Simulation summary

crystal & symmetry & functional & remark & E_f [eV/atom] \\
\hline
GeW & P4/nmm & RPA@r2SCAN & - & 0.06 \\
PtRuW₂ & Pmmm & MACE-MPA-0 (machine-learned potential) & - & -0.12 \\
Ru3Pt2Ag & Cm & r2SCAN & - & 0.17 \\
Co₃Ge₄RuY₂ & P4̄m2 & MS0 & - & -0.70 \\
LiZrNiIn & P4222 & r2SCAN & - & -0.21 \\
O₃Y₂Zr & P3̄m1 & LAK & doubtful: it includes the strain energy of another functional's geometry & -2.75 \\
LiMgSc8Au2Zn4 & P2/m & N12 & doubtful: it includes the strain energy of another functional's geometry & -0.31 \\
Ba₂O₉PbSrZr₂ & P3̄m1 & PBEsol & - & -2.87 \\
AgAl₆Sn & P4/mmm & PET-MAD-S 1.6 (machine-learned potential) & - & 0.10 \\
CoP₂SrV & I4̄m2 & MS-B86bl & doubtful: it includes the strain energy of another functional's geometry & -0.78 \\
AlEuIn₂Mn & P4/mmm & HSE06 & doubtful: it includes the strain energy of another functional's geometry & 0.06 \\
Ir2Si & P-62m & PBEsol & - & -0.32 \\
Ti2WAl3 & Cmmm & LAK & doubtful: it includes the strain energy of another functional's geometry & -0.31 \\
AtHfN & Pmmn & HSE06+D3(BJ) & - & -1.68 \\
AlAs₂Ga₅P₄ & Cm & PET-OMat-S (machine-learned potential) & - & -0.42 \\
Ag₄S₆SeTeTl₄ & P1 & MS0 & doubtful: it includes the strain energy of another functional's geometry & -0.14 \\
Ge₄MnRu₃ & R3 & HSE06 & doubtful: it includes the strain energy of another functional's geometry & -0.34 \\
LiHfCoGe & F-43m & RPA@r2SCAN & doubtful: it includes the strain energy of another functional's geometry & -0.49 \\
Co3Ni & P4/mmm & HSE06 & doubtful: it includes the strain energy of another functional's geometry & -0.10 \\
MnOsSi2 & P21 & PBEsol & - & -0.49 \\
Sr2Cu2SiGe3 & Amm2 & r2SCAN & - & -0.43 \\
LaDyCu2Si2 & P-3m1 & SevenNet-0 (machine-learned potential) & - & -0.66 \\
Mg2PN3 & Cmc21 & PBEsol+D3(BJ) & doubtful: it includes the strain energy of another functional's geometry & -1.11 \\
VNi7 & I4/mmm & WC & doubtful: it includes the strain energy of another functional's geometry & -0.13 \\
MoNb₂ReSe₈ & P3m1 & r2SCAN & doubtful: it includes the strain energy of another functional's geometry & -0.71 \\
Cd₃GaSn₄Sr₂ & P4̄m2 & PET-MAD-S 1.6 (machine-learned potential) & - & -0.35 \\
Ca₄In₃Mg & R3̄m & r2SCAN & - & -0.48 \\
C₂HfSi & P4̄m2 & HSE06 & - & -0.01 \\
Fe₈NiPt₃ & P2/m & PET-OMat-S (machine-learned potential) & - & -0.11 \\
Ir₇Sn & Fm3̄m & HSE06 & doubtful: it includes the strain energy of another functional's geometry & -0.06 \\
CdCu₂SeSnTe₃ & Ama2 & PBEsol & - & -0.20 \\
Hg₃Se₂SnTe₂ & P4/mmm & AM05 & doubtful: it includes the strain energy of another functional's geometry & -0.23 \\